Simulation summary

| formula | case | theory | remark | result |
|---|---|---|---|---|
| bare (100) face of TiN | GaCl3 adsorbed on a full inhibitor layer of aniline (bound by aniline → C6H6N* + ½ H2; 4.5 per nm²), less one molecule per cell,, 1.78 nm² cell | transition-state theory on optB88-vdW//r²SCAN+rVV10 | not checked against measurements; with estimated vibrations | Arrhenius parameter E_a of molecular desorption at 250 °C 1.69 eV; log10 of the first-order rate constant for molecular desorption in s⁻¹ at 150 °C -2.7; log10 of the first-order rate constant for molecular desorption in s⁻¹ at 250 °C 1.2; log10 of the first-order rate constant for molecular desorption in s⁻¹ at 350 °C 3.8 |
| a-SiO2 with a surface OH coverage of 4.1 per nm² | H2 adsorbed on a full inhibitor layer of butanoic acid (bound by nPrCOOH + OH* → C4H7O2* + H2O; 3.4 per nm²), 1.45 nm² cell | transition-state theory on rev-vdW-DF2//r²SCAN+rVV10 | r2SCAN+rVV10 missed its lab check on layers' densities and losses; one patch of a glass that a learned potential made; the slab has a lower form | Arrhenius parameter E_a of molecular desorption at 250 °C 0.02 eV; log10 of the first-order rate constant for molecular desorption in s⁻¹ at 150 °C 12.5; log10 of the first-order rate constant for molecular desorption in s⁻¹ at 250 °C 12.5; log10 of the first-order rate constant for molecular desorption in s⁻¹ at 350 °C 12.6; log10 of the first-order rate constant for molecular desorption in s⁻¹ at 450 °C 12.6 |
| hydroxylated m-HfO2(-111) (2.3 terminal OH/nm², 2.3 bridging OH/nm²) | butanethiol adsorbed, 1.31 nm² cell | transition-state theory on rev-vdW-DF2//r²SCAN+rVV10 | not checked against measurements | Arrhenius parameter E_a of molecular desorption at 250 °C 0.96 eV; log10 of the first-order rate constant for molecular desorption in s⁻¹ at 150 °C 6.5; log10 of the first-order rate constant for molecular desorption in s⁻¹ at 250 °C 8.7; log10 of the first-order rate constant for molecular desorption in s⁻¹ at 350 °C 10.2; log10 of the first-order rate constant for molecular desorption in s⁻¹ at 450 °C 11.2 |
| bare Ru(0001) slab | methanesulfonic acid adsorbed, 1.01 nm² cell | transition-state theory on optB88-vdW//r²SCAN+rVV10 | not checked against measurements; a lower, reacted state exists | Arrhenius parameter E_a of molecular desorption at 250 °C 0.86 eV; log10 of the first-order rate constant for molecular desorption in s⁻¹ at 150 °C 6.9; log10 of the first-order rate constant for molecular desorption in s⁻¹ at 250 °C 8.9; log10 of the first-order rate constant for molecular desorption in s⁻¹ at 350 °C 10.2; log10 of the first-order rate constant for molecular desorption in s⁻¹ at 450 °C 11.1 |
| bare W(110) slab | tetrakis(tert-butoxo)hafnium adsorbed on a full inhibitor layer of butanethiol (bound by BuSH → C4H9S* + ½ H2; 6.1 per nm²), less one molecule per cell,, 1.48 nm² cell | transition-state theory on optB88-vdW//r²SCAN+rVV10 | not checked against measurements; the reference layer relaxed to a lower form; with estimated vibrations | Arrhenius parameter E_a of molecular desorption at 250 °C 1.23 eV; log10 of the first-order rate constant for molecular desorption in s⁻¹ at 150 °C 6.2; log10 of the first-order rate constant for molecular desorption in s⁻¹ at 250 °C 9.0; log10 of the first-order rate constant for molecular desorption in s⁻¹ at 350 °C 10.9 |
| bare Cu(111) | AlCl3 adsorbed on a full inhibitor layer of aniline (bound by aniline → C6H6N* + ½ H2; 5.4 per nm²), 1.48 nm² cell | transition-state theory on optB88-vdW//r²SCAN+rVV10 | not checked against measurements; with estimated vibrations | Arrhenius parameter E_a of molecular desorption at 250 °C 0.73 eV; log10 of the first-order rate constant for molecular desorption in s⁻¹ at 150 °C 7.8; log10 of the first-order rate constant for molecular desorption in s⁻¹ at 250 °C 9.5; log10 of the first-order rate constant for molecular desorption in s⁻¹ at 350 °C 10.6 |
| amorphous Si3N4 with 4.3 NH2 and 4.3 NH per 100 Å² of surface | (1,3-cyclohexadiene)(methylcyclopentadienyl)iridium adsorbed, 1.16 nm² cell | transition-state theory on optB88-vdW//r²SCAN+rVV10 | not checked against measurements; one patch of a glass that a learned potential made; the slab has a lower form | Arrhenius parameter E_a of molecular desorption at 250 °C 0.97 eV; log10 of the first-order rate constant for molecular desorption in s⁻¹ at 150 °C 6.5; log10 of the first-order rate constant for molecular desorption in s⁻¹ at 250 °C 8.8; log10 of the first-order rate constant for molecular desorption in s⁻¹ at 350 °C 10.3; log10 of the first-order rate constant for molecular desorption in s⁻¹ at 450 °C 11.3 |